Computed values

With PBEsol+SOC, we obtain for tetragonal FeCoS2 (space group P-4m2) (remark: doubtful: it includes the strain energy of another functional's geometry) an energy of mixing from FeS and CoS in the P4/nmm structure of -44.41 meV/atom.